DFT results

Formula; System; Functional; Remark; Result
unsupported (112̄0) slab of corundum-type α-Al₂O₃ (space group R3̄c) containing 6 cation layers; indexed on a 4.8 × 4.8 × 13.0 Å cell, with 1 × (O replaced by 2 Cl) on each face per 36 Å² cell; r2SCAN+rVV10; not checked against measurements; "cation layer 1–2 spacing (surface layer = 1, avg. of both sides) 2.498 Å; cation layer 2–3 spacing (surface layer = 1, avg. of both sides) 2.379 Å; cation layer 3–4 spacing (surface layer = 1, avg. of both sides) 2.375 Å"
substrate-free HfO₂ film 10 cation layers thick, cut parallel to the (112) plane of the tetragonal P42/nmc crystal; indexed on a 3.6 × 3.6 × 5.2 Å cell, bare; r2SCAN+rVV10; "not checked against measurements; it may have no barrier to the lower form; only metastable"; "cation layer 1–2 spacing (surface layer = 1, avg. of both sides) 1.477 Å; cation layer 3–4 spacing (surface layer = 1, avg. of both sides) 1.746 Å; cation layer 4–5 spacing (surface layer = 1, avg. of both sides) 1.833 Å; cation layer 5–6 spacing (surface layer = 1, avg. of both sides) 1.794 Å"
substrate-free SnO₂ film (tetragonal rutile, P42/mnm) with (110) orientation and 4 layers of cations; 2×1 cell, with 2 NH3 taken up on each face per 43 Å² cell; r2SCAN+rVV10; not checked against measurements; "cation layer 1–2 spacing (surface layer = 1, avg. of both sides) 3.363 Å; cation layer 2–3 spacing (surface layer = 1, avg. of both sides) 3.358 Å"